DFT results

compound	symmetry	case	theory	remark	result
zircon-type HfO4Si	-	La dopant on a Hf site neighboring an Y dopant on a Hf site, charge 0, spin 1, about C1 symmetry, nucleus: O with 1 Si at 1.62 Å, 1 Hf at 2.15 Å and 1 Y at 2.60 Å, 6.67 Å from the atom with the most spin	r2SCAN on HSE06 geometries	the defect's images may have set the spin's place	¹⁷O C_Q -5.82 MHz; ∫(ρ↑ − ρ↓) dV over the atom's Voronoi cell 0.365 electrons
supported Sn_6 cluster on a single layer of WS2	-	unreacted with the surface	r2SCAN+rVV10	this method missed its lab check; the flat form isn't level	heaped or upright minus flat-lying energy difference -1.09 eV
AlAs (F-43m) with 6.25% of the As atoms replaced by Ge (1.4×10²¹ cm⁻³)	-	periodic array of neutral dopants, at the undoped r2SCAN lattice, no spin-orbit coupling	HSE06 on r2SCAN geometries	not checked against measurements	E_v(doped) − E_v(undoped) for the lowest sublevel of the split edge -0.530 eV; Bloch spectral weight of the lowest level of the split VBM 16 %; doping-induced shift of the second-lowest sublevel of the split valence band edge 0.293 eV; spectral weight of the second-lowest sublevel of the split valence band edge 83 %
amorphous oxide with a metal composition of In:Ga:Zn = 10:1:1	-	O atom (bonded to 3 In and 1 Zn; 3.23 Å from the defect) at an O vacancy with one H 3.3 Å away (charge -1; as H on metal; the missing O was bonded to 2 Ga and 1 Zn; the metals nearest to the vacant site are Ga at 1.6 Å, In at 2.0 Å, Ga at 2.2 Å, Zn at 3.3 Å and In at 3.7 Å)	DFT (r2SCAN)	not checked against measurements; a learned potential made the glass; it may ionize in a larger cell; metals trap two of the electrons, and in HSE06 such forms are almost never as stable as charge +1; includes a lasting rearrangement of the glass; without the cell's charged background, about 0.2 eV higher per unit of positive charge; with the core hole its sign may differ	initial-state contribution to the O 1s binding energy shift from the average over O atoms in the defect-free film 0.14 eV; initial-state O 1s core-level binding energy shift relative to the same atom in the defect-free structure 0.04 eV
OH-terminated α-cristobalite SiO2(101) with 4.9 single Si-OH groups per nm²	-	band of the O-H stretch of weakly hydrogen-bonded OH bonded to Si (the lower in wavenumber of 2 such; 3 modes per cell) at the reacting site before the step O-H* + Si(nPr)(OMe)3 → O-Si(OMe)3* + C3H8, 1.6 nm² cell	r2SCAN+rVV10	such values missed their lab check in r2SCAN+rVV10	intensity-weighted band center in the harmonic approximation 3696 1/cm; harmonic frequency with H replaced by D 2692 1/cm
short-circuited TiN(111)/Al0.67Sc0.33N(0001)/TiN(111) capacitor with a wurtzite film and Ti-terminated electrodes	-	8 cation planes thick, ordered alloy with zigzag chains of the rarer cation, rock-salt TiN strained to fit the film, single domain, with Mg in place of all the outermost cations at its top interface, polarized away from the top interface	LDA on r2SCAN+rVV10 geometries	not checked against measurements; the electrode is strained by up to 5.6%	top-interface n-type SBH change from its stoichiometric value 0.79 eV
step CH3OH* → CH2OH* + H* on TMM-precovered Ru(0001) (2.9 TMM/nm²)	-	1.02 nm² cell, tmm: trimethylenemethane	rev-vdW-DF2	-	C-H bond length in the transition state (breaking bond) 1.46 angstrom; imaginary frequency of the transition state (magnitude, rigid slab) 945 1/cm; q_Bader(ads) at the TS -0.19 e; ZPVE correction to the forward barrier height -0.15 eV
reaction Al(CH3CH(CH2)CH3)3* → Al(CH3CH(CH2)CH3)2* + CH3CH(CH2)CH3* on Al-terminated RuAl(100) precovered with 1.9 tmm per nm²	-	1.61 nm² cell, tmm: trimethylenemethane	optB88-vdW//rev-vdW-DF2	the same calculation in rev-vdW-DF2 missed its lab check on clean surfaces' barriers; the clean surface was searched harder than the layer; it binds differently on the clean surface	coverage-induced shift of the transition-state energy from its clean-surface value, both relative to the gas phase 0.77 eV
aqueous species Co(C2H3O2)3(H2O)3⁻	-	octahedral, quartet, ligand bound by 3 carboxyl O; ligand, in any protonation state: acetate	ωB97M-V/SMD//B3LYP-D4 with no outer waters	-	Wiberg index of the cobalt–carboxyl oxygen bond 0.18; Wiberg index of the cobalt–water bond 0.15
free-standing (111) slab of polar orthorhombic (Pca21) Hf0.5Zr0.5O2 with 6 cation layers	-	polar axis c, Hf and Zr in alternate planes, with 1 × (OH⁻ added on the positive face and H⁺ added on the negative face), doped with 2 N for O and 1 O vacancy per 45 Å² cell, dopants in the outermost cation layer at the polarization's positive face	r2SCAN+rVV10	not checked against measurements; includes a lasting rearrangement of the host	N dopant formation energy with NH3 as the source and H2O as the sink 2.182 eV per N
RhSi	Pnma	Re migration by the vacancy mechanism, on Rh's site, paired with a vacancy of Rh, axes b < a < c	DFT (r2SCAN)	this method missed its lab check	Q at fixed vacancy concentration 2.80 eV
formation of Mo(CH2CHCHCH2)2(C2H5)I from Mo(CH2CHCHCH2)2 and CH3CH2I by gas-phase oxidative addition	-	-	PBE0-D3(BJ)//ωB97X-D3(BJ)	the same calculation in ωB97M-V missed its lab check on activation energies; backside and radical paths weren't searched	activation enthalpy at 298 K relative to the separated reactants on the triplet surface 17.4 kJ/mol
monoclinic HfO2	P21/c, no. 14	Ti dopant on a Hf site neighboring an O interstitial, charge -1, spin 1/2, about C1 symmetry, nucleus: Hf with 7 O at 2.05 to 2.25 Å, 3.16 Å from the atom with the most spin	r2SCAN on HSE06 geometries	this charge is never the stable one	∫(ρ↑ − ρ↓) dV over the atom's Voronoi cell -0.006 electrons
Al2AsSb	P-4m2, no. 115	Sc dopant on an Al site, an ordered alloy, in the growth that favours it most, with chemical potentials relative to the elements of -2.02 eV for Sc and 0 eV for Al	r2SCAN+rVV10 with HSE06 band edges	not checked against measurements	defect formation energy ΔH_D,q (q = 0, E_F = E_V) 1.51 eV; defect formation energy ΔH_D,q (q = -1, E_F = E_V) 3.26 eV; defect formation energy E^f for a mid-gap Fermi level 1.51 eV
amorphous oxide with a metal composition of In:Ga:Zn = 2:3:1	-	Ga atom (bonded to 4 O at 1.81 to 1.91 Å), defect-free, quenched sample 3	DFT (r2SCAN)	such values missed their lab check; a learned potential made the glass	⁷¹Ga quadrupolar coupling constant C_Q 9.0 MHz; EFG asymmetry parameter η 0.40
PtSe2-supported SnSSe layer (S-Sn-Se upward) in AbC BaC registry	-	sites lettered from the bottom, anions in capitals, strained to a common lattice	HSE06 on r2SCAN+rVV10 geometries	not checked against measurements	computed energy gap 1.0 eV
BHOC(CH3)(CHC(CH3)(O))(ads) → BOC(CH3)(CHC(CH3)(O))(ads) + H(ads) on Mo(111)	-	-	r2SCAN+rVV10//rev-vdW-DF2	not checked against measurements	ΔE of reaction with adsorbates at infinite separation -0.09 eV
reaction Al(CH3CH(CH2)CH3)2* + ZrCpCl3* → Al(CH3CH(CH2)CH3)2Cl* + ZrCpCl2* on Al-terminated D023-ZrAl3(110)	-	-	RPBE//rev-vdW-DF2	only an estimate, as no saddle converged	E_a relative to separately adsorbed reactants 0.42 eV
α-AlF3(11-20) surface	-	reaction Al(HCOO)2* + F* + HCOOH(g) → Al(HCOO)3* + HF(g) at a top Al atom (originally bonded to 5 F), 1.39 nm² cell	HSE06-D3(BJ)//r2SCAN+rVV10	not checked against measurements; a state may be metastable	ΔE of ligand uptake -0.13 eV
short-circuited VN(111)/Al0.86Sc0.14N(0001)/VN(111) capacitor with a wurtzite film and N-terminated electrodes	-	8 cation planes thick, ordered alloy with zigzag chains of the rarer cation, rock-salt VN strained to fit the film, abrupt single-domain model	RPBE on r2SCAN+rVV10 geometries	the same calculation in r2SCAN+rVV10 missed its lab check; an electrode reconstructed; includes any change in the interface's bonding	change in the interfacial barrier E_C − E_F on ferroelectric switching (P away from minus toward the electrode) -0.14 eV
InGaZnO4	P2/m	Mg on Zn's site next to N on O's site, with its cations ordered, on the O site with 2 Ga + 2 Zn neighbours at a mean 2.03 Å, net spin 1 μB at charge +2 and 0 μB at charge +1, in a metastable form at charge +2	DFT (r2SCAN)	one charge is never the lowest (negative U); the pair isn't bound at some charges; such energies were too low in their lab check	vertical photoluminescence energy for electron capture at charge +2 0.36 eV; vertical photoionization energy for hole emission from charge state +2 1.43 eV
Mn-doped Σ9 (114)[1-10] symmetric tilt grain boundary in fcc Rh	-	substituting for Rh, 3.26 solute atoms per nm²	PBEsol + Landauer transport	the same calculation in r2SCAN missed its lab check on pure metals' clean boundaries; what a magnetic solute adds depends strongly on the functional; may not be converged	solute-induced increase in specific grain boundary resistance 0.138 fΩ m²; ASR (area-specific resistance) 0.557 fΩ m²; mean electron reflection probability 56.7 %; Landauer conductance per unit cross-sectional area 1.019 ×10¹⁵ S/m²
amorphous oxide with a metal composition of In:Ga:Zn = 2:1:3	-	In atom (neighbours O at 2.03, 2.10, 2.30 and 2.44 Å; nearest metal In at 2.99 Å; 1.72 Å from the defect) with the most spin in its sphere at an O vacancy with one H 2.1 Å away (charge 0; as H on metal; the missing O was bonded to 2 In, 1 Ga and 1 Zn; the metals nearest to the vacant site are In at 1.7 Å, In at 1.8 Å, Ga at 2.5 Å, Zn at 2.6 Å and Zn at 3.2 Å)	HSE06 on r2SCAN geometries	not checked against measurements; a learned potential made the glass; this method's Ga and In couplings were 30 to 70% too small in two measured radicals; the isotropic part lacks core polarization; this form is never the stable one in HSE06	¹¹⁵In Fermi contact hyperfine coupling 2279 MHz; ¹¹⁵In hyperfine interaction along the principal axis of weakest coupling 2177 MHz; middle eigenvalue of the In-115 hyperfine matrix (ordered by magnitude) 2182 MHz; largest-magnitude principal value of the ¹¹⁵In hyperfine tensor 2476 MHz
gas-phase conversion of Ta(OH)2Br3 to Ta(OH)3Br2 via protonolysis by H2O with release of HBr	-	-	ωB97M-V//ωB97X-D3(BJ)	this method missed its lab check on activation energies; a lower saddle may exist	singlet TS enthalpy at 298 K with respect to the isolated reactants (step 1 of 2) -9.1 kJ/mol
tin at the coincidence-lattice interface of molybdenum (110) with the nitrogen-terminated (111) face of TiN	-	one solute atom per 0.98 nm², matched at 14:13 surface cells, rotated by 0.8°, TiN strained by 0.2% and -2.7%	DFT (r2SCAN)	this method missed its lab check; an idealized interface, with no sites tried inside the TiN; the fracture surfaces are metastable	Δ(2γ_int) per solute atom in the Rice-Wang model, solute on the Mo fracture surface (negative = embrittling) -2.45 eV; ΔW_sep (solute on the Mo fracture surface) -0.40 J/m^2
hydroxyl-terminated α-Al2O3(0001) at a bridging OH coverage of 15.3 nm⁻²	-	C atom (in a molecule with no bond to the surface; bonded to H, 2 C and Hf; one of 8 alike) of intact adsorbed Hf(MeCp)2Me(OMe), coverage 0.73 per nm²	HSE06 ΔSCF on r2SCAN+rVV10 geometries	not checked against measurements	core-level C 1s binding-energy shift (relative to C bonded to H, 2 C and Hf in gaseous Hf(MeCp)2Me(OMe), a mean over 8 such atoms) -0.78 eV
amorphous InGaO_x (In/Ga = 1/1)	-	O atom (of those within 4 Å) whose 1s level changes most at an O vacancy (charge +2)	LAK ΔSCF on r2SCAN geometries	not checked against measurements; a learned potential made the glass; without the cell's charged background, about 0.2 eV higher per unit of positive charge; some sites aren't minima in HSE06; some sites include a lasting rearrangement of the glass	mean shift in O 1s core-electron binding energy (ΔCEBE) across 38 sites, measured from the oxygen average in the defect-free film 0.34 eV; lowest of 38 site-resolved oxygen 1s binding-energy shifts, with the oxygen mean in the defect-free film taken as zero -0.83 eV; shift in O 1s core-electron binding energy (ΔCEBE) from the O average of the film without defects, maximum of 38 sites 1.26 eV; average O 1s BE shift for the 10 sites with 2 In and 1 Ga nearest neighbors (vs. the O mean in the defect-free film) 0.22 eV; average O 1s BE shift for the 3 sites with 2 In and 2 Ga nearest neighbors (vs. the O mean in the defect-free film) 0.95 eV; mean O 1s binding energy of the 3 sites bound to 3 In minus that of all O atoms in the defect-free film -0.14 eV
Si4O5N2/Si(001) interface	-	Si atom (bonded to 2 O at 1.63 Å, 1 N at 1.71 Å and 1 S at 2.10 Å; bonded to the added S; 2.7 Å into the amorphous Si4O5N2 from the interface) at an N dangling bond (backed by two Si) with S in place of the N (charge 0; 4.0 Å into the amorphous Si4O5N2 from the interface) in a stack	r2SCAN ΔSCF on HSE06 geometries	atoms' shifts narrowly missed their lab check; one small model of the interface; the frozen core made Si's shifts 12% too large in test molecules; includes this model's interface dipole	ΔE_B(Si 2p) referenced to the mean E_B inside the Si without the defect 3.12 eV
H/Si(110) (initially one H atop each surface Si) with 4.8 × 10¹⁴ cm⁻² of the H replaced by F	-	recoil ejection of F from the surface, kick along the outward normal to the F atom, which has 1 F-Si bond to the surface and lies 0.01 Å below the highest atom, 1.25 nm² cell at 0 K, one trajectory after a recoil of 7.096 eV	r2SCAN molecular dynamics	-	F height change z(6.57 fs) − z(0) 0.54 angstrom; F height change z(14.18 fs) − z(0) 1.06 angstrom; F height change z(23.05 fs) − z(0) 1.57 angstrom; F height change z(33.55 fs) − z(0) 2.04 angstrom; F height change z(47.05 fs) − z(0) 2.53 angstrom; F height change z(63.55 fs) − z(0) 3.03 angstrom
the reaction CuO(Cp)* → CuO* + (Cp)* on Cu(111)	-	-	optB88-vdW//rev-vdW-DF2	the same calculation in rev-vdW-DF2 missed its lab check	E_TS − E_IS, with the adsorbed reactant as initial state 0.66 eV
single Nb atom adsorbed on Ag(100)	-	-	RPBE	the same calculation in r2SCAN+rVV10 missed its lab check on barriers	adatom migration barrier for hopping in the most favourable direction 0.591 eV; E_a (exchange mechanism, adatom with surface atom) 0.349 eV
amorphous In-Ga oxide (In:Ga = 2:1)	-	Ga atom (bonded to 6 O; 3.61 Å from the defect) at interstitial H (charge +1; as a hydroxyl; nearest metals In at 2.4 Å, In at 2.4 Å, In at 3.0 Å, Ga at 3.1 Å and Ga at 3.1 Å)	DFT (r2SCAN)	not checked against measurements; a learned potential made the glass; without the cell's charged background, about 0.2 eV higher per unit of positive charge; with the core hole its sign may differ	initial-state contribution to the Ga 1s binding energy shift from the average over Ga atoms in the defect-free film -0.19 eV; initial-state Ga 1s core-level binding energy shift relative to the same atom in the defect-free structure 0.11 eV